β-Si3N4(0001) with surface group densities of 6.0 nm⁻² for OH and 6.0 nm⁻² for NH, etch step (*N)2(*NH)Si(OH) + HF(g) → (*N)(*NH)SiF(OH) + *NH (HF breaking the Si-N back bond (to *N)), cell area 1.50 nm² by r2SCAN+rVV10 (remark: the surface is metastable, as it has a lower form) -> zero-point correction to the activation barrier (from the adsorbed state) -0.01 eV, zero-point correction to the transition-state energy (relative to the separated reactants) 0.07 eV, zero-point correction to the adsorption energy before reaction 0.08 eV, zero-point correction to the reaction energy (from the separated reactants to the product) 0.11 eV
NH2- and H-covered AlN(10-10), each outermost Al bearing one NH2 and each outermost N one H, reaction N-H* + ZnEt2 → N-ZnEt* + C2H6 (first ligand exchange), 0.93 nm² supercell by r2SCAN+rVV10 -> zero-point correction to the activation barrier (from the adsorbed state) -0.07 eV, zero-point correction to the transition-state energy (relative to the separated reactants) -0.07 eV, zero-point correction to the adsorption energy before reaction 0.00 eV, zero-point correction to the reaction energy (from the separated reactants to the separated products) 0.01 eV
H-terminated Si0.5Ge0.5(100)-(2×1) with one H per dimer atom, etch step (*Si)2Si(OH)2 + H2O(g) → (*Si)Si(OH)3 + *SiH (H2O breaking the Si-Si back bond; once the site has reacted with 1 H2O), initial d(Si–O) = 1.64 and 1.65 Å, d(Si–Si) = 2.36 and 2.36 Å at the reacting Si, 2.36 Å bond cleaved, 1.22 nm² supercell by r2SCAN+rVV10 (remark: one random arrangement of the alloy) -> zero-point correction to the activation barrier (from the adsorbed state) -0.01 eV, zero-point correction to the transition-state energy (relative to the separated reactants) 0.09 eV, zero-point correction to the adsorption energy before reaction 0.1 eV, zero-point correction to the reaction energy (from the separated reactants to the product) 0.02 eV
otherwise H-terminated Si(001)-(2×1) with rebonded SB steps, reaction BH3(g) → BH2* + H* (dissociative adsorption) at the two atoms of the upper terrace's last dimer (bare Si and bare Si), 4.73 nm² supercell by r2SCAN+rVV10 -> zero-point correction to the activation barrier (from the adsorbed state) -0.04 eV, zero-point correction to the transition-state energy (relative to the separated reactants) 0.05 eV, zero-point correction to the adsorption energy before reaction 0.10 eV, zero-point correction to the reaction energy (from the separated reactants to the product) 0.06 eV
OH-terminated amorphous SiO2 (4.1 OH/nm²), reaction O-H* + O-HfBr3* → (O)2HfBr2* + HBr (later ligand exchange; following O-H* + HfBr4 → O-HfBr3* + HBr; the grafted Hf is bonded to one O and one OH of the surface), 1.45 nm² supercell by r2SCAN+rVV10 (remark: one patch of a glass that a learned potential made) -> zero-point correction to the activation barrier -0.17 eV, zero-point correction to the reaction energy (to the separated products) -0.17 eV
clean Si(001)-2×1, with one Sb atom just under the site, reaction AsH3(g) → AsH2* + H* (dissociative adsorption) at the two atoms of one dimer (bare Si and bare Si), 2.36 nm² cell by r2SCAN+rVV10 (remark: its electronic state is in doubt) -> zero-point correction to the activation barrier (from the adsorbed state) -0.08 eV, zero-point correction to the adsorption energy before reaction 0.07 eV
Ru(0001)-(2×2)-O surface (0.25 ML, hcp sites), reaction N2H4 → NHNH2* + H* (dissociative adsorption), 1.01 nm² supercell by r2SCAN+rVV10 -> zero-point correction to the activation barrier (from the adsorbed state) -0.16 eV, zero-point correction to the transition-state energy (relative to the separated reactants) -0.07 eV, zero-point correction to the adsorption energy before reaction 0.09 eV, zero-point correction to the reaction energy (from the separated reactants to the product) 0.02 eV
clean TiN(100), reaction ZnEt2 → ZnEt* + Et* (dissociative adsorption), 1.16 nm² supercell by r2SCAN+rVV10 -> zero-point correction to the activation barrier (from the adsorbed state) -0.04 eV, zero-point correction to the transition-state energy (relative to the separated reactants) -0.05 eV, zero-point correction to the adsorption energy before reaction 0.00 eV, zero-point correction to the reaction energy (from the separated reactants to the product) -0.04 eV
Cu(111) surface, no adsorbates or surface termination groups, reaction RuCp2 → Ru(C5H5)* + C5H5* (dissociative adsorption), 0.88 nm² supercell by r2SCAN+rVV10 (remark: the saddle covers only a later part of the step; the saddle covers only part of the step) -> zero-point correction to the activation barrier (from the adsorbed state) -0.09 eV, zero-point correction to the transition-state energy (relative to the separated reactants) -0.10 eV
Ge(111), with one H on each top Ge atom, etch step (*Ge)3GeH + HF(g) + NH3(g) → (*Ge)3GeF + H2(g) + NH3(g) (HF replacing H, with NH3 as the proton's relay), 1.25 nm² cell by r2SCAN+rVV10 -> zero-point correction to the activation barrier (from the adsorbed state) -0.07 eV, zero-point correction to the transition-state energy (relative to the separated reactants) 0.08 eV, zero-point correction to the co-adsorption energy of both molecules before reaction 0.15 eV, zero-point correction to the reaction energy (from the separated reactants to the separated products) -0.12 eV
clean Si0.25Ge0.75(001)-(2×1) at the in-plane lattice constant of Si (−3.0% strain), reaction GeH4(g) → GeH3* + H* (dissociative adsorption) at the two atoms of one dimer (bare Si and bare Si), 2.36 nm² supercell by r2SCAN+rVV10 (remark: one random arrangement of the alloy; other bonds change too; the saddle covers only part of the step) -> zero-point correction to the activation barrier (from the adsorbed state) -0.07 eV, zero-point correction to the transition-state energy (relative to the separated reactants) -0.04 eV
clean Si0.75Ge0.25(001)-(2×1) at the in-plane lattice constant of Si (−1.0% strain), reaction PH3(g) → PH2* + H* (dissociative adsorption) at the two atoms of one dimer (bare Ge and bare Ge), 2.36 nm² supercell by r2SCAN+rVV10 (remark: one random arrangement of the alloy; the adsorbed state is at another site) -> zero-point correction to the activation barrier (from the adsorbed state) -0.11 eV, zero-point correction to the adsorption energy before reaction 0.09 eV
fluorinated anatase TiO2(001), with 4.7 terminal F per nm², etch step *TiF + *O + HF(g) + H2O(g) → *TiF-F + *O-H + H2O(g) (HF splitting its H-F bond over TiF and O, with H2O as the proton's relay), 1.28 nm² supercell by r2SCAN+rVV10 (remark: the saddle covers only a later part of the step) -> zero-point correction to the activation barrier (from the start of the path) 0.01 eV, zero-point correction to the transition-state energy (relative to the separated reactants) 0.17 eV
otherwise hydrogen-terminated 4H-SiC(0001) surface with steps one bilayer high, reaction Br* + H* → HBr(g) (recombinative desorption) at an atom of a step's edge and a top atom bonded to it (C-Br and Si-H), 2.62 nm² supercell by r2SCAN+rVV10 (remark: a structure isn't fully relaxed; its electronic state is in doubt) -> zero-point correction to the activation barrier -0.10 eV
bixbyite-structure In2O3(111) fluorinated to 3.4 F per nm², ligand transfer F* + SiCl4 → Cl* + SiFCl3, which hands Cl to a top In atom (originally bonded to 3 O and 3 F), 1.78 nm² supercell by r2SCAN+rVV10 -> zero-point correction to the activation barrier (from the adsorbed state) 0.01 eV, zero-point correction to the transition-state energy (relative to the separated reactants) 0.03 eV, zero-point correction to the adsorption energy before reaction 0.02 eV, zero-point correction to the reaction energy (from the separated reactants to the separated products) 0.02 eV
Pt(111), with a quarter layer of O in fcc hollows (2×2), reaction RuCp2 → C10H9Ru* + H* (dissociative adsorption), 1.07 nm² cell by r2SCAN+rVV10 (remark: its electronic state is in doubt; the saddle covers only a later part of the step) -> zero-point correction to the activation barrier (from the start of the path) -0.05 eV, zero-point correction to the transition-state energy (relative to the separated reactants) -0.16 eV